Computed values

Ga3Al2Sb5 [R3m], (11-20) surface, 6.6 Å film; vdW-DF-C09; ionization potential 4.68 eV
PbSnO2 [P4mm], sheet, 1 layer; LDA (remark: doubtful); ionization potential 5.68 eV
Ga3Al2As4Sb [R3m], (11-20) surface, 6.1 Å film; PBEsol; ionization potential 5.06 eV
Pb2SnO3 [P21/m], sheet, 2 layers; HSE06@PBE; ionization potential 4.52 eV
orthorhombic Cu2GeSe3 [Imm2], (100) surface, 10.1 Å film; r²SCAN; ionization potential 5.14 eV
HgSiN$_2$(11-20) [P3m1], 4.7 Å film; r²SCAN (remark: doubtful: the cells may differ in a second way, such as a distortion that only some of them made, so their differences needn't come from the stated change); ionization potential 6.08 eV
MoSSe [P-3m1], freestanding sheet, 5 layers; PBE+D3(BJ) (remark: doubtful); ionization potential 5.33 eV
SnSSe [P21/m], sheet, 1 layer; HSE06@PBE; ionization potential 6.64 eV
Sn$_3$S$_2$Se$_4$ [R3], freestanding sheet, 2 layers; r²SCAN (remark: doubtful); ionization potential 6.54 eV
SnHfO$_4$, (010) thin film, about 7 Å thick ({100} on the underlying tetragonal axes), with S for the outermost O; HSE06@PBE; ionization potential 7.28 eV
WMo2S3Se3, sheet; HSE06 (remark: doubtful); ionization potential 6.00 eV
WMoTe4 [Cm], sheet, 4 layers; HSE06 (remark: doubtful); ionization potential 5.11 eV
BiLiCl$_4$ [C2/m], freestanding sheet, 2 layers; HSE06@PBE; ionization potential 8.11 eV
diamond (carbon), (111) slab, 22.6 Å film, hydrogen-capped; HSE06@PBE; ionization potential 3.91 eV
GeSi5 [P3m1], (11-20) surface, 7.8 Å film, hydrogen-capped; WC; ionization potential 4.65 eV
Ga2AlPAs2 [Cm], (010) surface, 5.9 Å film; r²SCAN; ionization potential 5.52 eV